Computed values

β-Si3N4, Mg-on-Si substitution adjacent to the N vacancy, S = 1/2 center of charge 0 and roughly Cs symmetry, on the N site coordinated by 3 Si at 1.73 Å on average / HSE06 hybrid DFT (remark: this charge is never the stable one) / net spin on all the Mg atoms 0.12 electrons / net spin on all the N atoms 0.34 electrons / net spin on all the Si atoms 0.54 electrons
MgO in Fm-3m, vacancy of Mg, charge +2, spin 2, about D4h symmetry / r2SCAN on HSE06 geometries (remark: HSE06, which gave the structure, may spread the hole too far) / net spin on all the Mg atoms -0.09 electrons / net spin on all the O atoms 4.09 electrons
α-quartz SiO2, Mg-on-Si substitution adjacent to a P-on-Si substitution, q = 0, S = 1/2, approximately C1 symmetry / HSE06 hybrid DFT (remark: HSE06, which gave the structure, may spread the hole too far) / net spin on all the Mg atoms -0.01 electrons / net spin on all the O atoms 1.01 electrons / net spin on all the P atoms 0.00 electrons / net spin on all the Si atoms -0.01 electrons